DFT results

W31Cd (Fm-3m, #225); DFT-LDA; net magnetic moment μ: 0.00 μ_B/atom
CdZn4Se4S (I-4, #82); G0W0 from r2SCAN; calculated G₀W₀ quasiparticle band gap: 2.64 eV
Ba7CdTa32O88 (P312, #149); r2SCAN meta-GGA; net magnetic moment μ: 0.00 μ_B/atom
TiGeTe6 (C2/m, #12); r2SCAN+rVV10; mass density: 6.18 g/cc; formation energy with respect to competing phases: -13 meV/atom; cohesive energy: 3.34 eV/atom; vs observed: TiGeTe6 (monoclinic): density 6.39 g/cm³ (single crystal, 113 K, X-ray density)
GeW2O8 (P2/c, #13); HSE06 hybrid DFT; calculated E_g^dir: 4.38 eV; bandgap calculated with spin–orbit coupling (SOC): 4.23 eV; mass density: 7.67 g/cc; formation energy with respect to competing phases: 133 meV/atom
Ca2ZnAsN (P4/mmm, #123); r2SCAN meta-GGA; E_f: -0.96 eV/atom
Hf2PtCu (P2_1/m, #11); r2SCAN meta-GGA; mass density: 14.40 g/cc; formation energy with respect to competing phases: 3 meV/atom; cohesive energy: 6.31 eV/atom; DOS at the Fermi level: 0.56 per eV per atom
Cs3LaV2O8 (P-3m1); r2SCAN meta-GGA; mass density: 4.50 g/cc; formation energy with respect to competing phases: -22 meV/atom; cohesive energy: 5.49 eV/atom